DFT results

With HSE, we obtain for a (11-20) slab of calcium nitride chloride (space group No. 194) (film thickness 3.6 Å) a computed minimum direct energy gap of 1.889 eV.
Calculations on a (001) slab of ThPo2Br2 (space group No. 12) (film thickness 13.5 Å) with HSE (remark: doubtful: the gap is so narrow that the bands may be crossed or inverted) yield a computed minimum direct energy gap of 0.298 eV.
With optB88-vdW, we obtain for AlBiSe (space group No. 11) a computed minimum direct energy gap of 0.821 eV.
Calculations on a (100) slab of K4AgCl5 (space group No. 79) (film thickness 14.3 Å) with r2SCAN+D4 yield a computed minimum direct energy gap of 3.799 eV.